First-principles data

[HSE06 hybrid DFT] diindium trisulfide (space group #9): formation enthalpy = -0.7 eV atom⁻¹ [observed: In2S3 (I41/amd): formation enthalpy -355.8 kJ/mol (298 K)]
[r2SCAN meta-GGA] K3Cu3P2 (space group R-3m): formation enthalpy = -0.4 eV atom⁻¹
[DFT (PBEsol)] ZnPtTi6 (space group #200), temperature: 300 (remark: without scattering by electrons; metallic, and in good metals electrons carry most of the heat; the lattice part leaves out scattering by electrons, so may be too high): lattice thermal conductivity along the most conductive direction at room temperature from the Boltzmann transport equation with PBEsol = 10.70 W/m·K, average lattice thermal conductivity of the isotopically pure crystal at room temperature (BTE, PBEsol) = 11.39 W/m·K, κ_lat (a axis, 300 K, PBEsol BTE) = 10.70 W/m·K, BTE-calculated LTC parallel to the b axis at room temperature using the PBEsol functional = 10.70 W/m·K, c-axis lattice thermal conductivity at room temperature (BTE, PBEsol) = 10.70 W/m·K
[r2SCAN meta-GGA] Mn5As4 (space group #36): maximum atomic magnetic moment μ_max = 4.00 μ_B, magnetic polarization J = 0.28 T, absolute DOS spin polarization at EF = 6 %, lowest energy among non-FM spin configurations, referenced to FM = -107 meV per magnetic atom
[diffusion Monte Carlo on cohesion (with LDA's fixed nodes, against r2SCAN)] ordered BeSiAs0.5P1.5 (space group #5): DMC correction to the cohesive energy = -0.11 eV atom⁻¹
[r2SCAN meta-GGA] MnZrSi (112) surface (space group #62): γ_surf = 2.0 J m⁻²
[r2SCAN meta-GGA] IrZr4 (121) surface (space group #87): γ_surf = 1.6 J m⁻²
[r2SCAN+rVV10] HgCd2Te2Se (space group Cmc21), (310) surface: γ_surf = 0.3 J m⁻²
[r2SCAN meta-GGA] CaGaGe (space group P63/mmc): formation enthalpy = -0.6 eV atom⁻¹
[r2SCAN meta-GGA] GaCo4Mn15 (space group #123): formation enthalpy = -0.1 eV atom⁻¹
[DFT (PBEsol)] TaCaN2 (10-14) surface (space group #166): vacuum work function = 2.1 eV
[G0W0 with spin-orbit coupling] ZrCa6O8 (space group #225): calculated energy gap = 6.8 eV